Computed values

ferroelectric orthorhombic hafnium(IV) oxide, complex of titanium incorporated on the hafnium sublattice and a hydrogen interstitial defect, ground-state configuration in each charge state / DFT-r2SCAN (remark: not checked against measurements) / defect relaxation volume for q = 0 -0.3 Å^3
4H-carborundum, complex of a carbon-on-silicon antisite and chlorine incorporated on the carbon sublattice, ground-state configuration in each charge state / DFT-r2SCAN (remark: not checked against measurements) / ΔV_rel (q = +1, E_F = E_V) 1.9 Å^3 / relaxation volume in charge state +1 with the Fermi level at the conduction band minimum 2.3 Å^3 / sensitivity of the defect formation energy to biaxial tensile strain in the (001) plane, charge state +1, electron chemical potential at the VBM -144 meV/% / strain derivative of the defect formation energy for uniaxial stress along [100] (tensile strain positive), charge state +1, E_F at the VBM, minimum over defect orientations -102 meV/% / maximum strain derivative of the defect formation energy over orientations, uniaxial tension along [100], charge state +1, Fermi level at the VBM 31 meV/%
theta-Al2O3 (space group C2/m), Hf on Al's site next to a vacancy of O, in its lowest form at each charge / DFT-r2SCAN (remark: not checked against measurements) / ΔV_rel (q = +1, E_F = E_V) 7.1 Å^3 / relaxation volume in charge state +1 with the Fermi level at the conduction band minimum 14.2 Å^3 / sensitivity of the defect formation energy to biaxial tensile strain in the (001) plane, charge state +1, electron chemical potential at the VBM -130 meV/% / strain coefficient of the formation energy for uniaxial stress along [100], tension positive, charge state q = +1, E_F = VBM -32 meV/%
monoclinic ZrO2 (space group P21/c), Cl on O's site next to Ta on Zr's site, in its lowest form at each charge / DFT-r2SCAN (remark: not checked against measurements) / ΔV_rel (q = -2, E_F = E_V) 10.3 Å^3 / relaxation volume in charge state -2 with the Fermi level at the conduction band minimum 10.1 Å^3 / sensitivity of the defect formation energy to biaxial tensile strain in the (001) plane, charge state -2, electron chemical potential at the VBM -360 meV/% / strain coefficient of the formation energy for uniaxial stress along [100], tension positive, charge state q = -2, E_F = VBM -153 meV/%
diamond-cubic germanium, substitutional selenium impurity, ground-state configuration in each charge state / DD-r2SCAN / ΔV_rel (q = +1, E_F = E_V) 11.3 Å^3 / relaxation volume in charge state +1 with the Fermi level at the conduction band minimum 19.1 Å^3 / sensitivity of the defect formation energy to biaxial tensile strain in the (001) plane, charge state +1, electron chemical potential at the VBM -68 meV/% / strain coefficient of the formation energy for uniaxial stress along [110], tension positive, charge state q = +1, E_F = VBM -33 meV/%
zircon-type ZrSiO₄, complex of sulfur incorporated on the oxygen sublattice and an oxygen vacancy, ground-state configuration along the migration path / DFT-r2SCAN (remark: not checked against measurements) / ΔV_rel (q = +2, E_F = E_V) 9.6 Å^3 / relaxation volume in charge state +2 with the Fermi level at the conduction band minimum 18.5 Å^3
MgO (space group Fm-3m), Ga on Mg's site next to Na on Mg's site, in its lowest form at each charge / DD-r2SCAN (remark: the pair may not be bound; not checked against measurements) / ΔV_rel (q = -2, E_F = E_V) 21.2 Å^3 / relaxation volume in charge state -2 with the Fermi level at the conduction band minimum 0.5 Å^3 / sensitivity of the defect formation energy to biaxial tensile strain in the (001) plane, charge state -2, electron chemical potential at the VBM -335 meV/% / strain derivative of the defect formation energy for uniaxial stress along [110] (tensile strain positive), charge state -2, E_F at the VBM, minimum over defect orientations -176 meV/% / maximum strain derivative of the defect formation energy over orientations, uniaxial tension along [110], charge state -2, Fermi level at the VBM -137 meV/%
alpha-gallium mononitride, complex of cadmium incorporated on the gallium sublattice and silicon incorporated on the gallium sublattice, ground-state configuration in each charge state / DD-r2SCAN (remark: not checked against measurements) / ΔV_rel (q = +1, E_F = E_V) 3.5 Å^3 / relaxation volume in charge state +1 with the Fermi level at the conduction band minimum 9.5 Å^3 / sensitivity of the defect formation energy to biaxial tensile strain in the (001) plane, charge state +1, electron chemical potential at the VBM -87 meV/% / strain derivative of the defect formation energy for uniaxial stress along [100] (tensile strain positive), charge state +1, E_F at the VBM, minimum over defect orientations -70 meV/% / maximum strain derivative of the defect formation energy over orientations, uniaxial tension along [100], charge state +1, Fermi level at the VBM -3 meV/%
hafnon (hafnium(IV) silicate), complex of lanthanum incorporated on the hafnium sublattice and an oxygen vacancy, ground-state configuration in each charge state / DD-r2SCAN (remark: not checked against measurements) / ΔV_rel (q = -1, E_F = E_V) 12.4 Å^3 / relaxation volume in charge state -1 with the Fermi level at the conduction band minimum 8.5 Å^3 / sensitivity of the defect formation energy to biaxial tensile strain in the (001) plane, charge state -1, electron chemical potential at the VBM -249 meV/% / strain derivative of the defect formation energy for uniaxial stress along [100] (tensile strain positive), charge state -1, E_F at the VBM, minimum over defect orientations -151 meV/% / maximum strain derivative of the defect formation energy over orientations, uniaxial tension along [100], charge state -1, Fermi level at the VBM -85 meV/%
cubic boron nitride (space group #216), complex of beryllium incorporated on the boron sublattice and a nitrogen vacancy, ground-state configuration in each charge state / DFT-r2SCAN (remark: not checked against measurements) / defect relaxation volume for q = 0 0.5 Å^3 / dE_f/dε for biaxial strain in the (001) plane, tension positive, q = 0 -19 meV/% / rate of change of the formation energy with uniaxial-stress tensile strain along [110], q = 0, lowest value over orientations -25 meV/% / strain derivative of the defect formation energy for uniaxial stress along [110] (tensile strain positive), charge state 0, maximum over defect orientations 6 meV/%
Nb4N3 (space group I4/mmm), H migration by the interstitial mechanism, at the highest saddle for diffusion in three dimensions, H next to 1 N / DFT-r2SCAN (remark: rough, from a coarse k-mesh) / V_rel 5.0 Å^3
sphalerite-type cadmium(II) telluride, complex of arsenic incorporated on the tellurium sublattice and a tellurium vacancy, ground-state configuration in each charge state / DFT-r2SCAN (remark: not checked against measurements) / ΔV_rel (q = +1, E_F = E_V) 16.3 Å^3 / relaxation volume in charge state +1 with the Fermi level at the conduction band minimum 29.1 Å^3 / min. slope of formation energy vs. (001) biaxial tensile strain across orientational variants of the defect, q = +1, E_F = VBM -28 meV/% / upper bound over defect orientations of the formation energy change per unit tensile biaxial strain in the (001) plane, charge +1, Fermi level at VBM -26 meV/% / strain derivative of the defect formation energy for uniaxial stress along [110] (tensile strain positive), charge state +1, E_F at the VBM, minimum over defect orientations -15 meV/% / maximum strain derivative of the defect formation energy over orientations, uniaxial tension along [110], charge state +1, Fermi level at the VBM -13 meV/%
cubic BAs (space group F-43m), interstitial N, in the lowest form on its migration path / DFT-PBEsol (remark: not checked against measurements) / ΔV_rel (q = +1, E_F = E_V) 12.8 Å^3 / relaxation volume in charge state +1 with the Fermi level at the conduction band minimum 11.6 Å^3
α-quartz SiO2 (space group P3221), Al on Si's site next to B on Si's site, in its lowest form at each charge / DFT-HSE06 (remark: the pair may not be bound; energies and stresses disagree on it; not checked against measurements) / ΔV_rel (q = -2, E_F = E_V) -5.0 Å^3 / relaxation volume in charge state -2 with the Fermi level at the conduction band minimum -38.7 Å^3
zincite (zinc monoxide), complex of silver incorporated on the zinc sublattice and gallium incorporated on the zinc sublattice, ground-state configuration in each charge state / DFT-r2SCAN (remark: not checked against measurements) / ΔV_rel (q = +1, E_F = E_V) 7.7 Å^3 / relaxation volume in charge state +1 with the Fermi level at the conduction band minimum 9.3 Å^3 / sensitivity of the defect formation energy to biaxial tensile strain in the (001) plane, charge state +1, electron chemical potential at the VBM -127 meV/% / strain derivative of the defect formation energy for uniaxial stress along [100] (tensile strain positive), charge state +1, E_F at the VBM, minimum over defect orientations -58 meV/% / maximum strain derivative of the defect formation energy over orientations, uniaxial tension along [100], charge state +1, Fermi level at the VBM -17 meV/%
cubic yttrium sesquioxide (space group #206), complex of hafnium incorporated on the yttrium sublattice and nitrogen incorporated on the oxygen sublattice, ground-state configuration in each charge state / DFT-HSE06 (remark: not checked against measurements) / ΔV_rel (q = -1, E_F = E_V) -2.0 Å^3 / relaxation volume in charge state -1 with the Fermi level at the conduction band minimum -6.7 Å^3
diamond cubic elemental silicon, complex of a substitutional gold impurity and the silicon self-interstitial, ground-state configuration in each charge state / DD-r2SCAN / ΔV_rel (q = -1, E_F = E_V) 14.2 Å^3 / relaxation volume in charge state -1 with the Fermi level at the conduction band minimum 16.9 Å^3 / sensitivity of the defect formation energy to biaxial tensile strain in the (001) plane, charge state -1, electron chemical potential at the VBM -111 meV/% / strain derivative of the defect formation energy for uniaxial stress along [110] (tensile strain positive), charge state -1, E_F at the VBM, minimum over defect orientations -89 meV/% / maximum strain derivative of the defect formation energy over orientations, uniaxial tension along [110], charge state -1, Fermi level at the VBM -14 meV/%
orthorhombic titanium disilicide (space group #63), complex of a hydrogen interstitial defect and a titanium vacancy / DFT-r2SCAN (remark: another form may be the real one) / defect relaxation volume (216-site supercell) -3.4 Å^3 / d_min(defect–Si) 1.82 Å / H–vacancy-centre distance 1.93 Å / Q_Bader(H), defect atom -0.52 e
hafnium zirconate (space group #7), complex of fluorine incorporated on the oxygen sublattice and scandium incorporated on the hafnium sublattice, atomically ordered alloy, global-minimum geometry for each charge state q / DD-r2SCAN (remark: not checked against measurements) / ΔV_rel (q = -1, E_F = E_V) 3.3 Å^3 / relaxation volume in charge state -1 with the Fermi level at the conduction band minimum 1.2 Å^3
trigonal Ni₂Al₃ (space group #164), one N atom captured by the Al monovacancy, most stable of the nonequivalent Al vacancy sites, N neighboring 4 Al, one Ni displaced from its regular site to a lattice site of Al / DFT-r2SCAN (remark: rough, from a coarse k-mesh) / V_rel -4.9 Å^3
hexagonal lanthanum sesquioxide, complex of hafnium incorporated on the lanthanum sublattice and yttrium incorporated on the lanthanum sublattice, ground-state configuration in each charge state / DFT-HSE06 (remark: not checked against measurements) / ΔV_rel (q = +1, E_F = E_V) -8.7 Å^3 / relaxation volume in charge state +1 with the Fermi level at the conduction band minimum -7.9 Å^3 / sensitivity of the defect formation energy to biaxial tensile strain in the (001) plane, charge state +1, electron chemical potential at the VBM 203 meV/% / strain derivative of the defect formation energy for uniaxial stress along [100] (tensile strain positive), charge state +1, E_F at the VBM, minimum over defect orientations 28 meV/% / maximum strain derivative of the defect formation energy over orientations, uniaxial tension along [100], charge state +1, Fermi level at the VBM 41 meV/%
cubic diamond (carbon), complex of a substitutional aluminum impurity and a substitutional aluminum impurity, ground-state configuration in each charge state / DD-r2SCAN / defect relaxation volume for q = 0 16.2 Å^3 / dE_f/dε for biaxial strain in the (001) plane, tension positive, q = 0 -849 meV/% / rate of change of the formation energy with uniaxial-stress tensile strain along [110], q = 0, lowest value over orientations -564 meV/% / strain derivative of the defect formation energy for uniaxial stress along [110] (tensile strain positive), charge state 0, maximum over defect orientations -276 meV/%
wurtzite aluminium nitride (space group #186), complex of sulfur incorporated on the nitrogen sublattice and a nitrogen vacancy, ground-state configuration in each charge state / DD-r2SCAN (remark: not checked against measurements) / defect relaxation volume for q = 0 13.2 Å^3 / dE_f/dε for biaxial strain in the (001) plane, tension positive, q = 0 -240 meV/% / rate of change of the formation energy with uniaxial-stress tensile strain along [100], q = 0, lowest value over orientations -139 meV/% / strain derivative of the defect formation energy for uniaxial stress along [100] (tensile strain positive), charge state 0, maximum over defect orientations -38 meV/%
β-gallium sesquioxide (space group #12), complex of nitrogen incorporated on the oxygen sublattice and sulfur incorporated on the oxygen sublattice, ground-state configuration in each charge state / DD-r2SCAN (remark: not checked against measurements) / ΔV_rel (q = +3, E_F = E_V) 14.0 Å^3 / relaxation volume in charge state +3 with the Fermi level at the conduction band minimum 35.6 Å^3 / sensitivity of the defect formation energy to biaxial tensile strain in the (001) plane, charge state +3, electron chemical potential at the VBM -72 meV/% / strain coefficient of the formation energy for uniaxial stress along [100], tension positive, charge state q = +3, E_F = VBM 15 meV/%
wurtzite beryllium monoxide (space group #186), complex of lithium incorporated on the beryllium sublattice and a hydrogen interstitial defect, ground-state configuration in each charge state / DFT-r2SCAN (remark: the pair may not be bound; not checked against measurements) / ΔV_rel (q = -2, E_F = E_V) 12.6 Å^3 / relaxation volume in charge state -2 with the Fermi level at the conduction band minimum -3.2 Å^3 / sensitivity of the defect formation energy to biaxial tensile strain in the (001) plane, charge state -2, electron chemical potential at the VBM -404 meV/% / strain derivative of the defect formation energy for uniaxial stress along [100] (tensile strain positive), charge state -2, E_F at the VBM, minimum over defect orientations -159 meV/% / maximum strain derivative of the defect formation energy over orientations, uniaxial tension along [100], charge state -2, Fermi level at the VBM -149 meV/%
cubic zirconium(IV) carbide (space group #225), fluorine interstitial defect, alternative low-energy site, F kicks out a host C atom and occupies its site, coordinated by 6 Zr and 1 C, 0.21 Å from the nearest ideal C position, with host C displaced off-lattice / DFT-r2SCAN (remark: rough, from a coarse k-mesh) / V_rel 13.5 Å^3
zinc-blende GaAs (space group F-43m), Ru on Ga's site, in its lowest form at each charge / DFT-HSE06 (remark: the spin is unsure) / ΔV_rel (q = -1, E_F = E_V) -1.8 Å^3 / relaxation volume in charge state -1 with the Fermi level at the conduction band minimum -20.6 Å^3 / sensitivity of the defect formation energy to biaxial tensile strain in the (001) plane, charge state -1, electron chemical potential at the VBM 9 meV/% / strain derivative of the defect formation energy for uniaxial stress along [110] (tensile strain positive), charge state -1, E_F at the VBM, minimum over defect orientations -18 meV/% / maximum strain derivative of the defect formation energy over orientations, uniaxial tension along [110], charge state -1, Fermi level at the VBM 27 meV/%